DFT results

Compound, Space group, Case, Functional, Remark, Result, experiment
ω-Nb, #191, -, PET-OMat-S (machine-learned potential), -, elastic stiffness constant C11 216.3 GPa; elastic stiffness constant C12 144.1 GPa; elastic stiffness constant C13 109.2 GPa; elastic stiffness constant C33 302.1 GPa; elastic stiffness constant C44 -16.58 GPa, -
face-centered cubic Ta, -, -, r2SCAN meta-GGA, doubtful: the cell is unstable against strain in DFT, elastic stiffness constant C11 127.8 GPa; elastic stiffness constant C12 234.8 GPa; elastic stiffness constant C44 83.49 GPa, -
PdNiZn2, #123, -, PET-OMat-S (machine-learned potential), -, elastic stiffness constant C11 129.9 GPa; elastic stiffness constant C12 154.8 GPa; elastic stiffness constant C13 139.2 GPa; elastic stiffness constant C33 155.2 GPa; elastic stiffness constant C44 83.85 GPa, -
CdZrNSb, #156, -, PET-OMat-S (machine-learned potential), -, elastic stiffness constant C11 37.14 GPa; elastic stiffness constant C12 24.79 GPa; elastic stiffness constant C13 45.89 GPa; elastic stiffness constant C33 90.88 GPa; elastic stiffness constant C44 -4.39 GPa, -
CdHgAsBr, #160, -, PET-OMat-S+D3(BJ) (machine-learned potential), -, elastic stiffness constant C11 49.32 GPa; elastic stiffness constant C12 41.96 GPa; elastic stiffness constant C13 16.64 GPa; elastic stiffness constant C33 49.38 GPa; elastic stiffness constant C44 1.40 GPa, -
NiSi2, #225, -, GFN1-xTB (tight binding), -, elastic stiffness constant C11 95.96 GPa; elastic stiffness constant C12 97.46 GPa; elastic stiffness constant C44 17.49 GPa, -
Fe, #225, -, CHGNet 0.3.0 (machine-learned potential), -, elastic stiffness constant C11 31.09 GPa; elastic stiffness constant C12 52.62 GPa; elastic stiffness constant C44 67.38 GPa, -
BaAg4PSb, #160, -, PET-MAD-S 1.6 (machine-learned potential), -, elastic stiffness constant C11 97.23 GPa; elastic stiffness constant C12 54.81 GPa; elastic stiffness constant C13 30.39 GPa; elastic stiffness constant C33 85.96 GPa; elastic stiffness constant C44 -26.59 GPa, -
AuAgHg2, #225, cell parameters taken from AuAgGa2, MACE-MPA-0 (machine-learned potential), -, elastic stiffness constant C11 140.7 GPa; elastic stiffness constant C12 151.2 GPa; elastic stiffness constant C44 42.23 GPa, -
TiGe, F-43m, -, PET-OMat-S (machine-learned potential), doubtful: the cell is unstable against strain in DFT, elastic stiffness constant C11 55.49 GPa; elastic stiffness constant C12 62.21 GPa; elastic stiffness constant C44 -8.94 GPa, -
CuRuIrNi, #216, -, PET-OMat-S (machine-learned potential), -, elastic stiffness constant C11 150.6 GPa; elastic stiffness constant C12 275.4 GPa; elastic stiffness constant C44 106.8 GPa, -
IrCu3, Fm-3m, -, PET-OMat-S (machine-learned potential), doubtful: the cell is unstable against strain in DFT, elastic stiffness constant C11 169.8 GPa; elastic stiffness constant C12 184.4 GPa; elastic stiffness constant C44 100.3 GPa, -
face-centered cubic Pt, -, -, GFN1-xTB (tight binding), -, elastic stiffness constant C11 198.2 GPa; elastic stiffness constant C12 190.8 GPa; elastic stiffness constant C44 -23.98 GPa, "C11 = 347 GPa (fcc), C12 = 250.7 GPa (single crystal, 300 K), C44 = 76.5 GPa (single crystal, 300 K)"
Pb2ZrTiO6, R3m, -, PET-OMat-S (machine-learned potential), doubtful: the cell is unstable against strain in DFT, elastic stiffness constant C11 205.7 GPa; elastic stiffness constant C12 97.46 GPa; elastic stiffness constant C13 58.02 GPa; elastic stiffness constant C33 164.7 GPa; elastic stiffness constant C44 -5.94 GPa, -
bcc Al, -, -, DFT (PBEsol), doubtful: the cell is unstable against strain in DFT, elastic stiffness constant C11 50.78 GPa; elastic stiffness constant C12 83.58 GPa; elastic stiffness constant C44 44.98 GPa, -
Ru2CoNi, #123, -, PET-OMat-S (machine-learned potential), doubtful: the cell is unstable against strain in DFT, elastic stiffness constant C11 186.3 GPa; elastic stiffness constant C12 281.0 GPa; elastic stiffness constant C13 222.8 GPa; elastic stiffness constant C33 312.9 GPa; elastic stiffness constant C44 155.7 GPa, -
CsInHf2O6, #123, -, MACE-MPA-0 (machine-learned potential), -, elastic stiffness constant C11 210.3 GPa; elastic stiffness constant C12 122.2 GPa; elastic stiffness constant C13 75.36 GPa; elastic stiffness constant C33 319.7 GPa; elastic stiffness constant C44 -43.62 GPa, -
HfSi7C8, #160, -, MACE-MPA-0 (machine-learned potential), -, elastic stiffness constant C11 357.2 GPa; elastic stiffness constant C12 134.2 GPa; elastic stiffness constant C13 84.74 GPa; elastic stiffness constant C33 415.6 GPa; elastic stiffness constant C44 -475.6 GPa, -
Li2AgHF2, P-3m1, -, SevenNet-l3i5 (machine-learned potential), -, elastic stiffness constant C11 69.73 GPa; elastic stiffness constant C12 63.83 GPa; elastic stiffness constant C13 38.60 GPa; elastic stiffness constant C33 147.7 GPa; elastic stiffness constant C44 2.53 GPa, -
K5AgS3, #189, -, DFT (PBEsol), doubtful: the cell is unstable against strain in DFT, elastic stiffness constant C11 31.90 GPa; elastic stiffness constant C12 28.79 GPa; elastic stiffness constant C13 0.20 GPa; elastic stiffness constant C33 27.13 GPa; elastic stiffness constant C44 -11.85 GPa, -
ZrSi5N8, #82, -, PET-MAD-S 1.6 (machine-learned potential), -, elastic stiffness constant C11 260.2 GPa; elastic stiffness constant C12 303.7 GPa; elastic stiffness constant C13 189.6 GPa; elastic stiffness constant C33 273.3 GPa; elastic stiffness constant C44 127.0 GPa, -
HfWSi, #216, -, MACE-MPA-0 (machine-learned potential), -, elastic stiffness constant C11 141.5 GPa; elastic stiffness constant C12 129.9 GPa; elastic stiffness constant C44 -66.58 GPa, -
Ga2SbF, R-3m, -, PET-MAD-S 1.6 (machine-learned potential), -, elastic stiffness constant C11 50.74 GPa; elastic stiffness constant C12 92.47 GPa; elastic stiffness constant C13 57.65 GPa; elastic stiffness constant C33 89.25 GPa; elastic stiffness constant C44 -19.27 GPa, -
ordered AlSe0.75S0.25, #156, -, PET-OMat-S+D3(BJ) (machine-learned potential), -, elastic stiffness constant C11 91.12 GPa; elastic stiffness constant C12 29.63 GPa; elastic stiffness constant C13 9.01 GPa; elastic stiffness constant C33 30.73 GPa; elastic stiffness constant C44 -4.99 GPa, -